First-principles data

When Re migration by the interstitial mechanism in TiB2 (P6/mmm) is calculated with RPBE on r2SCAN geometries (remark: not checked against measurements), the barrier to migration parallel to the (001) plane is 0.81 eV, the Em (3D) is 1.57 eV, the energy of the true interstitial relative to the lowest-energy configuration, in which it occupies a host site is 0.32 eV and the migration barrier for purely interstitial diffusion, without occupying a host lattice site is 0.49 eV.
We ran HSE06 on diffusion of interstitial Ag in cubic scandium(III) oxide (No. 206) (path: the lowest for long-range travel, charge +1) (remark: not checked against measurements) and found that its diffusion barrier is 1.23 eV.
We ran PBEsol on diffusion of the interstitial O along the (101) twin boundary in C54 TiSi2 (with a the shortest axis and c the longest) (remark: not checked against measurements) and found that its diffusion barrier along [010] is 0.94 eV, its diffusion barrier along [-101] is 0.87 eV, its lowest activation energy for migration along the boundary minus that in the bulk is 0.51 eV and its migration barrier in the easiest direction minus the bulk's, plus the segregation energy is 0.13 eV.
We ran PBEsol on vacancy-mediated Nb diffusion on the Zr sublattice in rocksalt zirconium mononitride (path: the lowest for long-range travel) (remark: not checked against measurements) and found that its diffusion barrier is 4.47 eV.
We ran r2SCAN on diffusion of interstitial Ir in nickel disilicide (NiSi2) (No. 225) (remark: not checked against measurements) and found that its Em (3D) is 3.51 eV and its dissolution energy of Ir at the rate-limiting saddle point (reference: bulk iridium) is 3.68 eV.
We ran optB86b-vdW on r2SCAN geometries on vacancy-assisted W migration in palladium silicide (Pd2Si) (No. 189) (on Pd's site, paired with a vacancy of Pd) (remark: not checked against measurements; activation energies built on it missed their lab check) and found that its diffusion barrier along [001] is 1.56 eV, its upper bound on the 3D migration barrier is 2.06 eV and its highest saddle-point energy for solute jumps, relative to the most stable solute–vacancy pair is 1.56 eV.
When diffusion of interstitial Al in boron nitride (BN) (No. 216) (path: the lowest for long-range travel, charge +3) is calculated with HSE06 (remark: not checked against measurements), the diffusion barrier is 2.76 eV, the migration volume ΔVm = ∂Em/∂P is 1.5 Å³, the strain derivative of the migration barrier for biaxial strain in the (001) plane (tensile positive) is -58 meV/%, the lower limit over orientations of the slope of hopping barrier versus tensile strain, uniaxial loading along [110] is -151 meV/% and the highest change in migration barrier per unit tensile strain over all orientations, uniaxial stress along [110] is 92 meV/%.
We ran PBEsol on diffusion of the pair of substitutional S and a vacancy on Si sites along the coincidence interface of Si-terminated CoSi2(111) with Ta-terminated WC-type TaN(0001) (matched at 7:12 surface cells, rotated by 10.9°, TaN strained by -2.2% and -2.2%) (remark: the same calculation in r2SCAN missed its lab check; an idealized interface) and found that its diffusion barrier along [-101] is 2.95 eV, its diffusion barrier along [1-21] is 2.95 eV, its lowest activation energy for migration along the boundary minus that in the bulk is 1.08 eV and its migration barrier in the easiest direction minus the bulk's, plus the segregation energy is -0.85 eV.
When diffusion of interstitial vanadium in tantalum mononitride (TaN) (No. 189) is calculated with PBEsol on r2SCAN geometries (remark: not checked against measurements), the barrier to migration parallel to the (001) plane is 1.26 eV and the Em (3D) is 1.35 eV.
When diffusion of interstitial Fe in Ta4N3 (No. 139) (vacancy-ordered rock-salt structure) is calculated with optB86b-vdW on r2SCAN geometries (remark: not checked against measurements), the Em (3D) is 3.35 eV and the dissolution energy of Fe at the rate-limiting saddle point (reference: bulk iron) is 6.68 eV.
When vacancy-assisted vanadium migration in Mo3Al (No. 223) (on Mo's site, paired with a vacancy of Mo) is calculated with RPBE on r2SCAN geometries (remark: not checked against measurements; an upper bound; activation energies built on it missed their lab check), the Em (3D) is 3.05 eV and the highest saddle-point energy for solute jumps, relative to the most stable solute–vacancy pair is 2.84 eV.
When vacancy-assisted Ca migration in iridium (Ir) (No. 225) (on Ir's site, paired with a vacancy of Ir) is calculated with PBEsol on r2SCAN geometries (remark: not checked against measurements), the Em (3D) is 2.62 eV, the highest saddle-point energy for solute jumps, relative to the most stable solute–vacancy pair is 0.66 eV and the vacancy–solute binding energy, positive for attraction is 0.29 eV.
When diffusion of interstitial In in iridium dioxide (IrO2) (No. 136) is calculated with r2SCAN (remark: not checked against measurements; a structure wasn't relaxed in its final electronic state; too small to resolve in some methods), the diffusion barrier along [001] is 0.08 eV and the Em (3D) is 1.41 eV.
When vacancy-assisted Ta migration in vanadium mononitride (VN) (No. 187) (on V's site, paired with a vacancy of V) is calculated with r2SCAN (remark: not checked against measurements; activation energies built on it missed their lab check), the barrier to migration parallel to the (001) plane is 3.12 eV, the upper bound on the 3D migration barrier is 3.97 eV and the highest saddle-point energy for solute jumps, relative to the most stable solute–vacancy pair is 3.12 eV.
When vacancy-assisted Y migration in Ni2Al3 (No. 164) (on Al's site, paired with a vacancy of Al) is calculated with r2SCAN (remark: not checked against measurements; activation energies built on it missed their lab check), the barrier to migration parallel to the (001) plane is 2.70 eV, the upper bound on the 3D migration barrier is 3.08 eV and the highest saddle-point energy for solute jumps, relative to the most stable solute–vacancy pair is 2.70 eV.
When diffusion of interstitial Pd in molybdenum phosphide (MoP) (No. 187) is calculated with PBEsol on r2SCAN geometries (remark: not checked against measurements), the diffusion barrier along [001] is 1.81 eV, the Em (3D) is 1.81 eV and the dissolution energy of Pd at the rate-limiting saddle point (reference: bulk palladium) is 6.85 eV.
We ran PBEsol on r2SCAN geometries on Co migration by the vacancy mechanism in HfC (Fm-3m) (on C's site, paired with a vacancy of C) (remark: not checked against measurements; a lower path may be missing; activation energies built on it missed their lab check) and found that its Em (3D) is 2.09 eV and its highest saddle-point energy for solute jumps, relative to the most stable solute–vacancy pair is 0.36 eV.
When diffusion of interstitial Cr in divanadium nitride (V2N) (No. 162) is calculated with optB86b-vdW on r2SCAN geometries (remark: not checked against measurements), the barrier to migration parallel to the (001) plane is 1.16 eV, the Em (3D) is 1.47 eV and the dissolution energy of Cr at the rate-limiting saddle point (reference: bulk chromium) is 5.45 eV.
When Ni migration by the interstitial mechanism in NbSi2 (P6222) is calculated with PBEsol on r2SCAN geometries (remark: not checked against measurements), the diffusion barrier along [100] is 2.16 eV, the Em (3D) is 2.47 eV and the dissolution energy of Ni at the rate-limiting saddle point (reference: bulk nickel) is 3.08 eV.
When vacancy-assisted Cd migration in ScAl (No. 221) (on Al's site, paired with a vacancy of Al) is calculated with PBEsol on r2SCAN geometries (remark: not checked against measurements; the whole cell distorts, so it may depend on the cell's size; an upper bound; activation energies built on it missed their lab check), the Em (3D) is 2.62 eV and the highest saddle-point energy for solute jumps, relative to the most stable solute–vacancy pair is 2.42 eV.
When diffusion of the interstitial B along the coincidence interface of tetragonal MoSi2(110) with Ta-terminated WC-type TaN(0001) (matched at 4:9 surface cells, rotated by 0.1°, TaN strained by 2.8% and 2.5%) is calculated with r2SCAN (remark: this method missed its lab check; an idealized interface), the diffusion barrier along [-111] is 1.92 eV, the migration energy in the plane, orthogonal to [-111] is 2.43 eV, the lowest activation energy for migration along the boundary minus that in the bulk is -0.23 eV and the migration barrier in the easiest direction minus the bulk's, plus the segregation energy is -2.07 eV.
We ran optB86b-vdW on r2SCAN geometries on diffusion of interstitial Pd in vanadium aluminum carbide (V2AlC) (No. 194) (remark: not checked against measurements) and found that its barrier to migration parallel to the (001) plane is 0.41 eV, its upper bound on the 3D migration barrier is 9.06 eV and its dissolution energy of Pd at the rate-limiting saddle point (reference: bulk palladium) is 2.36 eV.
We ran PBEsol on diffusion of the pair of substitutional Si and a vacancy on Ni sites along the coincidence interface of NiAl(110) with Si-terminated 3C-SiC(111) (matched at 10:14 surface cells, rotated by 10.9°, SiC strained by 1.4% and -0.6%) (remark: the same calculation in r2SCAN missed its lab check; an idealized interface; a path might leave an antisite behind) and found that its diffusion barrier along [001] is 3.20 eV and its diffusion barrier along [1-10] is 2.95 eV.
We ran optB86b-vdW on r2SCAN geometries on diffusion of interstitial Ti in zirconium disilicide (ZrSi2) (No. 63) (axes c < a < b) (remark: not checked against measurements) and found that its diffusion barrier along [100] is 1.90 eV, its barrier to migration parallel to the (010) plane is 2.01 eV, its upper bound on the 3D migration barrier is 4.25 eV and its dissolution energy of Ti at the rate-limiting saddle point (reference: bulk titanium) is 3.54 eV.